Q: What does r2SCAN, under hydrostatic pressure give for half-Heusler TiCoAs?
A: The bulk modulus K under hydrostatic loading is 177 GPa.